MnS6F2 (space group #12) was studied in PBEsol+SOC (remark: not the ground state), where its largest spin moment on one atom equals 4.484 μB and its largest orbital moment on one atom, in size equals 0.001 μB.